Calculated properties

DFT (PBEsol) predicts that the CuPt-ordered GaAlAs2 (11-20) surface (slab thickness = 14.0 Å) has a surface energy of 0.77 J/m².
DFT (PBE) predicts that a neutral S vacancy (site 2 of 2) in WSSe (P-6m2) (48-atom cell, from the pure elements) (remark: doubtful: it includes the strain energy of another functional's geometry) has a formation energy of 3.17 eV.
HSE06@PBE predicts that the Y2O3 (0001) surface (R-3c) (slab thickness = 10.1 Å) has an ionization energy of 4.78 eV.
DFT-LDA gives an ultrathin sheet of Janus SnSSe (1-layer) (remark: doubtful) an electron affinity of 5.53 eV.
DFT-LDA predicts that Sb8SeS11 (Pm) has a hole mass (harmonic mean over directions) of 0.951 m_e.
HSE06@PBE gives the GaAl2Sb3 (010) surface (Imm2) (slab thickness = 13.2 Å) a theoretical smallest direct gap of 1.585 eV.
DFT (PBEsol) predicts that neutral Ga on the Se site (GaSe) in a sheet of GaSe (supercell size: 36 atoms) has a height between the outermost atoms of 4.894 Å, a mean outward shift of the defect site's first shell of neighbours of 0.135 Å and a largest shift of a host atom of 0.166 Å.
r2SCAN meta-GGA predicts that Ta3NbAsP3 (Cm) has a mean distance from Nb to its 6 nearest neighbours of 2.556 Å and a mean distance from Ta to its 6 nearest neighbours of 2.556 Å.
HSE06@PBE predicts that an ultrathin sheet of LiGaCl4 (C2/m) (3 layers thick) has a theoretical smallest direct gap of 4.616 eV.
r2SCAN meta-GGA predicts that a neutral Hf vacancy (VHf) in Hf2Ta3C5 (C2/m) (supercell size: 30 atoms) has a density of states within about 0.4 eV of the Fermi level of 0.253 states/eV per atom.
PBEsol0 predicts that Ga3Al3As5Sb (P3m1) has a theoretical widest gap near the Fermi level of 1.109 eV and a theoretical gap between filled and empty levels of 1.109 eV.
DFT (PBE) gives an ultrathin sheet of Ga4TeS3 an energy of mixing from GaS and GaTe as such sheets of 34.94 meV/atom.
vdW-DF2 gives N substituting for S in NbSTe (P-6m2) (1 in 8) (remark: doubtful: it includes the strain energy of another functional's geometry) a substitution energy of 1.52 eV.
DFT (PBEsol) predicts that Zn6P3I2Br (P31m) (remark: doubtful) has a hole mass (harmonic mean over directions) of 0.241 m_e.
DFT (PBE) predicts that a (010)-oriented slab of Ta2O5 (roughly 13 angstroms thick) has an ionization energy of 5.58 eV.
Experimentally, the (110) surface of GaAs (F-43m) has an electron affinity of 4.07 eV (single crystal, (110) face, photoelectric threshold minus gap). PBE+D3(BJ) predicts that the cubic GaAs (110) surface (slab thickness = 22.4 Å) has an electron affinity of 4.19 eV.